Compound  Space group  Case  Theory  Density of states within about 0.4 eV of the Fermi level [states/eV per atom]
Ti9ZnIn2  P4/mmm, no. 123  neutral Ti-site vacancy (V_Ti) (site 4 of 4), 24-atom cell  DFT (PBEsol)  1.308
V3GaC2  P63/mmc  Ge substituting for Ga, 1 in 8  OFR2  0.570